Calculated properties

monoclinic ZrO2 (P21/c), Ga-Cl pair (Ga_Zr–Cl_O), charge -1, spin 1/2, on the O site with 3 Zr at a mean 2.09 Å, about C1 symmetry, nucleus: O with 4 Zr at 2.12 to 2.30 Å, 2.12 Å from the atom with the most spin
functional: r2SCAN on HSE06 geometries
remark: this charge is never the stable one; the sign means little, as η is near 1
quadrupole coupling eQVzz/h of ¹⁷O: 0.30 MHz

HfO2 (Pca21), vacancy-Si pair (V_O–Si_Hf), charge -1, spin 1/2, on the O site with 3 Hf at a mean 2.10 Å, about C1 symmetry, nucleus: O with 1 Si at 1.74 Å and 2 Hf at 2.07 to 2.20 Å, 1.74 Å from the atom with the most spin
functional: r2SCAN on HSE06 geometries
remark: the electron may be partly the host's own
quadrupole coupling eQVzz/h of ¹⁷O: -3.58 MHz
net spin on the atom (in its Voronoi cell): 0.040 electrons